Calculated properties

At the r2SCAN level, La2Cu7Al12 in P-3 shows a 450 nm reflectance of 65 %, a 550 nm reflectance of 66 %, a 633 nm reflectance of 65 % and a 650 nm reflectance of 65 %.
At the r2SCAN+U level, CoPd3O6 in Cmmm shows a c-axis hole effective mass of 0.53 m_e, an effective hole mass parallel to a of 6.3 m_e and a m$_{h}$* along b of 24 m_e.
According to r2SCAN, Fe3Rh in P4/mmm has a cell volume per atom of 13 A^3/atom.
According to r2SCAN+rVV10, Rb$_{2}$FeTe$_{2}$ in Ibam has a V$_{zz}$(Rb) of -1.72 ×10²¹ V/m², an EFG asymmetry parameter η at the Rb site of 0.04, a Rb quadrupolar coupling constant C$_{Q}$ (absolute value) of 5.55 MHz, a highest nuclear quadrupole resonance frequency of rubidium of 2.77 MHz, a V$_{zz}$(Fe) of -0.68 ×10²¹ V/m² and an EFG asymmetry parameter η at the Fe site of 0.55.
At the r2SCAN level, ScCo$_{6}$Sn$_{6}$ in P6/mmm shows a mean atoms-in-molecules (AIM) basin volume for Sc of 11.8 Å^3, a mean atoms-in-molecules (AIM) basin volume for Co of 13.3 Å^3 and a mean atoms-in-molecules (AIM) basin volume for Sn of 20.1 Å^3.
At the r2SCAN+rVV10 shifted to the HSE06 gap level, Cd$_{3}$PCl$_{3}$ in P$\bar{3}$m1 shows a long-wavelength refractive index of 2.12, an electronic dielectric constant of 4.49, a refractive index at 589 nm of 2.21, a birefringence in the long-wavelength limit of 0.069, a birefringence Δn at 589 nm of 0.081 and an Abbe value of 15.
According to r2SCAN+rVV10, LiSrSeCl in R-3m has a Bader partial charge averaged over Li sites of 0.88 e, a Bader partial charge averaged over Sr sites of 1.57 e, a Bader partial charge averaged over Se sites of -1.62 e and a Bader partial charge averaged over Cl sites of -0.83 e.
According to r2SCAN, Ga2SiS in I-42d has a nearest-neighbour Ga–Si distance of 2.38 Å and a nearest-neighbour Ga–S distance of 2.44 Å.
At the r2SCAN+U level, CaV2O5 in Pmmn shows an electron effective mass of 4.00 m_e.
At the r2SCAN+U level, VW$_{3}$(PO$_{4}$)$_{6}$ in P1 shows a V-site μ$_{spin}$ magnitude (incl. SOC) of 1.54 μ_B, a W-site μ$_{spin}$ magnitude (incl. SOC) of 0.43 μ_B and a total spin magnetic moment with spin-orbit coupling of 4.87 μB per formula unit.
According to r2SCAN+rVV10, Na$_{2}$PbReCl$_{8}$ in P2/m has a cell volume per atom of 26 A^3/atom.
According to HSE06, PbCu$_{4}$(AsO$_{4}$)$_{3}$ in P$\bar{1}$ has a magnitude of the largest Cu magnetic moment within atomic spheres of 0.77 μ_B.
At the r2SCAN level, Hf2RhAu in C2/m shows a DOS at the Fermi level of 0.51 per eV per atom.
At the r2SCAN level, PdCu$_{4}$Al$_{5}$ in P4/mmm shows a ρλ along the worst axis of 20.4 ×10⁻¹⁶ Ω m².
At the r2SCAN+rVV10 level, Ba10N5IBr4 in R-3m shows a Br 4p electron count per atom (filled states) of 5.7 and an occupied Br 4p band centre relative to the VBM of -4.19 eV.
At the r2SCAN level, Nb2MoO8 in P1 shows a Nb 4d electron count per atom (filled states) of 2.5, an occupied Nb 4d band centre relative to the VBM of -3.65 eV, a Mo 4d electron count per atom (filled states) of 3.3, an occupied Mo 4d band centre relative to the VBM of -4.64 eV, an O 2p electron count per atom (filled states) of 4.8 and an occupied O 2p band centre relative to the VBM of -2.60 eV.